HSE run on Nd2Mo3O12 (space group C2/c) (remark: 4f levels left out) finished: computed Eg = 4.97 eV
BEEF-vdW, on RPBE's structures run on (001) YPt₅As surface (space group P4/mmm, tetragonal) finished: ΔE_CO* (BEEF-vdW) = -1.16 eV
r²SCAN+U run on LuVO₃ perovskite finished: OH* binding free energy ΔG_OH = -0.79 eV, overpotential for the oxygen evolution reaction (OER) = 1.67 V, Gibbs free energy change for converting adsorbed OH to adsorbed O = 0.29 eV, absolute deviation of the OH* → O* reaction free energy from 1.6 eV = 1.31 eV
r²SCAN run on η2-CuAl (space group C2/m, monoclinic) finished: formation energy of the most stable exchange antisite pair = 0.70 eV
r²SCAN run on Zr12Zn12P (space group F-43m), no spin finished: mass density = 7.01 g/cc, cohesive energy Ec = 3.95 eV per atom, total DOS at the Fermi energy = 0.891 per eV per atom
r²SCAN run on 1T-platinum disulfide finished: net magnetic moment μ = 0.00 μB/atom
r²SCAN run on (221) A15 Nb₃Ir surface finished: work function Φ = 3.85 eV
HSE run on ZnPtF₆ (space group R-3, rhombohedral) finished: computed minimum direct band gap = 4.36 eV
r²SCAN+rVV10 run on Ca₂AuP (space group R-3m, rhombohedral) finished: E_form = -1.01 eV per atom
r²SCAN run on V₂Fe₃Ge (space group P6₃/mmc, hexagonal) finished: net magnetic moment μ = 0.00 μB/atom
r²SCAN+rVV10 run on ZnAl₂Se₄ (zinc aluminum selenide) (space group I-4, tetragonal), (100) slab finished: ionization energy = 6.12 eV
GGA-PBEsol run on ZrMnGe (space group P-62m, hexagonal) finished: largest local moment = 2.52 μB, saturation magnetic polarisation Js = 0.56 T, absolute DOS spin polarization at EF = 30 %, energy by which FM order is favored over the best competing order = 6 meV per magnetic atom